Computed values

PBEsol run on Y8Te (P-62m) finished: electronic density of states near the Fermi level (within about 0.4 eV) = 1.273 states/eV per atom
HSE12s run on rhombohedral Mn5Al8 finished: electronic density of states near the Fermi level (within about 0.4 eV) = 0.387 states/eV per atom, spin polarization near the Fermi level = -20.43 %, maximum atom-resolved spin moment = 4.402 μB
r2SCAN+D3(BJ)-ATM run on AuCu2Zn (I4/mmm, #139), In_Au defect, substitution level 1/8 finished: electronic density of states near the Fermi level (within about 0.4 eV) = 0.284 states/eV per atom
HSE06 run on Heusler ScPd2Pb finished: electronic density of states near the Fermi level (within about 0.4 eV) = 0.365 states/eV per atom
PBEsol run on Sc3PdAg2 (P4/mmm, #123), neutral v_Sc defect (14-fold site), calculated in a cell of 24 atoms finished: electronic density of states near the Fermi level (within about 0.4 eV) = 0.914 states/eV per atom
HLE17 run on PdSbF6 (Fm-3m) finished: electronic density of states near the Fermi level (within about 0.4 eV) = 0.510 states/eV per atom
PBEsol run on SrIn4Ga3 (P4/mmm), neutral In-on-Ga antisite (8-fold site), 32-atom cell finished: electronic density of states near the Fermi level (within about 0.4 eV) = 0.342 states/eV per atom
MS-PBEl run on BaMg2InGa (I4mm, #107), neutral C_i defect, calculated in a cell of 25 atoms finished: electronic density of states near the Fermi level (within about 0.4 eV) = 0.480 states/eV per atom
HSE06 run on V7Ru (Im-3m), neutral Ru-on-V antisite (next to 8 V), 32-atom cell finished: electronic density of states near the Fermi level (within about 0.4 eV) = 0.950 states/eV per atom
HSE06 run on NiCu2Al (I-4m2), neutral Al-on-Ni antisite, 32-atom cell finished: electronic density of states near the Fermi level (within about 0.4 eV) = 0.287 states/eV per atom
LDA run on Sr2CuPd (Cm, #8) finished: electronic density of states near the Fermi level (within about 0.4 eV) = 0.582 states/eV per atom
r²SCAN run on Sr3YPd8 (Cm, #8), neutral v_Sr defect (next to 12 Pd, 3 Sr and 1 Y), calculated in a cell of 36 atoms finished: electronic density of states near the Fermi level (within about 0.4 eV) = 0.455 states/eV per atom
PBEsol run on Zr2FeAl3 (R-3m, #166), Hf_Zr defect, substitution level 1/8 finished: electronic density of states near the Fermi level (within about 0.4 eV) = 0.938 states/eV per atom, spin polarization near the Fermi level = -8.30 %, net μ_spin per cell = 6.066 μB, maximum atom-resolved spin moment = 1.767 μB
PBEsol run on Co2AuS4 (I41/amd, #141), neutral v_Au defect, calculated in a cell of 28 atoms finished: electronic density of states near the Fermi level (within about 0.4 eV) = 0.541 states/eV per atom
LAK run on Nb2CP (P63/mmc) finished: electronic density of states near the Fermi level (within about 0.4 eV) = 0.314 states/eV per atom
r²SCAN run on Hf2Zr2N3 (P-1), neutral N vacancy (next to 2 Hf and 4 Zr), 28-atom cell finished: electronic density of states near the Fermi level (within about 0.4 eV) = 0.380 states/eV per atom
PBEsol run on skutterudite rhodium triphosphide, Sb_P defect, substitution level 1/24 finished: electronic density of states near the Fermi level (within about 0.4 eV) = 0.129 states/eV per atom
TPSS run on ZrTi2Pt9 (P-3m1, #164) finished: electronic density of states near the Fermi level (within about 0.4 eV) = 0.614 states/eV per atom
HSE06 run on Ba2RuIrGa6 (Fm-3m, #225), Au_Ru defect, substitution level 1/4 finished: electronic density of states near the Fermi level (within about 0.4 eV) = 0.283 states/eV per atom
r²SCAN run on Zr17ZnO18 (R3, #146) finished: electronic density of states near the Fermi level (within about 0.4 eV) = 0.245 states/eV per atom
r2SCAN-L run on Mg6Bi2N (Fm-3m) (remark: doubtful) finished: electronic density of states near the Fermi level (within about 0.4 eV) = 0.359 states/eV per atom
HSE06 run on SrMo6Se8 (R-3, #148), P_Se defect (3-fold site), substitution level 1/16 finished: electronic density of states near the Fermi level (within about 0.4 eV) = 0.279 states/eV per atom
N12 run on LuPt2Si2 (P4/nmm, #129), Y_Lu defect, substitution level 1/8 finished: electronic density of states near the Fermi level (within about 0.4 eV) = 0.441 states/eV per atom
HSE06 run on Nb3C2 (C2/m, #12) finished: electronic density of states near the Fermi level (within about 0.4 eV) = 0.318 states/eV per atom